First-principles data

B3LYP-D4/C-PCM predicts that the second intermediate in the aqueous cleavage of the Si-Sb bond of SiH2(OH)-SbH2 (a cluster model of antimony-doped silicon) by F⁻ (3 further explicit waters, etchant at 1 mol/L, associative path; at this point: with the bond broken and a new group on the center) has an internuclear distance of the scissile Si–Sb bond to the leaving group of 4.346 Å, a length of the new Si-F bond of 1.628 Å and an angle between the newly formed bond and the leaving-group bond of 58 degrees.

r2SCAN meta-GGA gives an O atom (bonded to 2 In, 1 Ga and 1 Zn; 3.32 Å from the defect) at an O vacancy holding two H (charge +2; as one H on metal and a hydroxyl; the missing O was bonded to 3 In and 1 Zn; nearest metals In at 2.1 Å, In at 2.1 Å, In at 2.6 Å, Zn at 2.7 Å and In at 3.6 Å) in amorphous In-Ga-Zn oxide (In:Ga:Zn = 5:1:3) (remark: not checked against measurements; a learned potential made the glass; includes a lasting rearrangement of the glass; without the cell's charged background, about 0.2 eV higher per unit of positive charge; with the core hole its sign may differ) a ΔEB(O 1s, initial state) with respect to the pristine-film O average of 0.33 eV and an initial-state O 1s core-level binding energy shift relative to the same atom in the defect-free structure of -0.07 eV.